Computed values

When LaAg<sub>2</sub>AlIn (P4/mmm) is calculated with optB86b-vdW, the density of states within about 0.4 eV of the Fermi level is 0.649 states/eV per atom. When HfTiBr6 (P-31m) is calculated with LDA, the density of states within about 0.4 eV of the Fermi level is 0.612 states/eV per atom and the spin polarisation near the Fermi level is 30.78 %. When a Se-for-Te substitution (SeTe) in BaLaTe<sub>2</sub> (R-3m) (substituted fraction x = 1/14) is calculated with r2SCAN (remark: doubtful), the density of states within about 0.4 eV of the Fermi level is 0.489 states/eV per atom. We ran PBEsol on a neutral Sc-on-Ir antisite in Sc3IrO7 (C2221) (44-atom cell) (remark: not the ground state) and found that its density of states within about 0.4 eV of the Fermi level is 0.324 states/eV per atom, its spin polarisation near the Fermi level is -6.95 %, its net spin moment of the cell is 5.481 μB and its largest spin moment on one atom is 0.765 μB. We ran PBEsol on NbCo<sub>4</sub>Al (F-43m) and found that its density of states within about 0.4 eV of the Fermi level is 1.230 states/eV per atom, its spin polarisation near the Fermi level is -13.20 % and its largest spin moment on one atom is 0.274 μB. We ran PBEsol on an Al-for-Ga substitution (AlGa) in Sr<sub>2</sub>RuGa (R3m) (with 14.3% aluminum) and found that its density of states within about 0.4 eV of the Fermi level is 0.687 states/eV per atom. We ran r2SCAN+SOC on Sr<sub>2</sub>Rh<sub>4</sub>BiSb<sub>3</sub> (C222) and found that its density of states within about 0.4 eV of the Fermi level is 0.649 states/eV per atom. When a neutral Nb vacancy (VNb) (site 2 of 7) in Nb<sub>13</sub>W<sub>3</sub> (Amm2) (periodic cell with 32 atoms) is calculated with optPBE-vdW, the density of states within about 0.4 eV of the Fermi level is 1.133 states/eV per atom. We ran MS0 on Ag<sub>2</sub>Al (P4/nmm) (remark: doubtful) and found that its density of states within about 0.4 eV of the Fermi level is 0.363 states/eV per atom. When a neutral Ta vacancy (VTa) in Ta<sub>2</sub>WSi<sub>2</sub> (P4/mbm) (periodic cell with 30 atoms) is calculated with r2SCAN+SOC, the density of states within about 0.4 eV of the Fermi level is 0.466 states/eV per atom. When Au<sub>2</sub>CuSn<sub>3</sub> (P2<sub>1</sub>/m) is calculated with HISS, the density of states within about 0.4 eV of the Fermi level is 0.296 states/eV per atom. We ran r2SCAN+rVV10 on TaW3S3Se5 (Pm) and found that its density of states within about 0.4 eV of the Fermi level is 0.282 states/eV per atom. When FeCo2PdNi4 (Pmmm) is calculated with PBEsol, the density of states within about 0.4 eV of the Fermi level is 1.142 states/eV per atom, the spin polarisation near the Fermi level is -61.42 % and the largest spin moment on one atom is 2.645 μB. When Sc<sub>4</sub>Ge<sub>2</sub>N (I4/mmm) is calculated with r2SCAN, the density of states within about 0.4 eV of the Fermi level is 0.650 states/eV per atom. We ran HISS on an Al-for-Ge substitution (AlGe) (4-fold site) in La<sub>2</sub>AgZn<sub>4</sub>Ge<sub>3</sub> (C222) (substituted fraction x = 1/9) and found that its density of states within about 0.4 eV of the Fermi level is 0.224 states/eV per atom. We ran PBEsol on a Cu-for-Ag substitution (CuAg) in Pd<sub>2</sub>AgSe<sub>4</sub> (I4<sub>1</sub>/amd) (substituted fraction x = 1/4) and found that its density of states within about 0.4 eV of the Fermi level is 0.484 states/eV per atom.